First-principles data

## the gas-phase protolysis ScBr3 + (CH3)3CNH2 → Sc((CH3)3CNH)Br2 + HBr
ωB97X-D3(BJ) results
Sc-N distance (new bond in the first product): 1.93 Å
Sc-N Mayer bond order (new bond in the first product): 1.03
Hirshfeld charge on the Sc in the first product: 0.52 e
H-Br distance (new bond in the second product): 1.42 Å
H-Br Mayer bond order (new bond in the second product): 0.99

## transition state of the gas-phase ligand exchange Sc(Me-amd)Cp2 + SiH2Cl2 → ScCp2Cl + SiH2ClN(C(CH3)(NCH3))(CH3), singlet path, step 2 of 2; Me-amd: N,N'-dimethylacetamidinate
ωB97X-D3(BJ) results
Sc-N distance (bond that the reaction breaks): 2.25 Å
Sc-N Mayer bond order (bond that the reaction breaks): 0.46
Si-Cl distance (bond that the reaction breaks): 2.40 Å
Si-Cl Mayer bond order (bond that the reaction breaks): 0.57
Sc-Cl distance (bond that the reaction forms): 2.51 Å
Sc-Cl Mayer bond order (bond that the reaction forms): 0.62